{"formula": "D019 MoCo3", "sg": "P63/mmc", "case": "Nb substituting for Mo, 1 in 6", "xc": "HISS", "electronic DOS in a window of about ±0.4 eV centered on the Fermi energy [states/eV per atom]": 0.410, "spin polarisation in the vicinity of the Fermi level [%]": 9.16, "total spin magnetic moment of the cell [Bohr magnetons]": 35.25, "maximum site-projected spin moment [Bohr magnetons]": 1.971}
{"formula": "PtAg2", "case": "slab model of the (10-11) surface, around 11 Å thick, {511} surface in the parent cubic setting, substitutional Cu on the outermost Ag sites", "xc": "DFT-HSE06", "computed band gap [eV]": 0.00}
{"formula": "ScZr2Al", "sg": "P4/mmm", "xc": "WC", "remark": "doubtful: it includes the strain energy of another functional's geometry", "heat of formation [eV atom⁻¹]": -0.29}
{"formula": "CuBC4N4", "sg": "P-43m, #215", "case": "Sb replacing C (Sb(C)), site fraction 1/16", "xc": "DFT-r2SCAN", "d_avg (doped site to nearest atom) [Å]": 1.821, "ΔV/V (per-atom volumes) [%]": 5.552}